Calculated properties

At the r²SCAN level, In<sub>2</sub>Ge<sub>2</sub>Te<sub>7</sub> (Fd-3m) (remark: without LO-TO splitting) shows a highest-frequency Γ mode without LO–TO splitting of 148 cm-1.
According to GGA-PBEsol, Cu2SiSe3 (Cc) has a lowest optical phonon frequency at Γ (imaginary shown as negative) of 50.42 cm-1.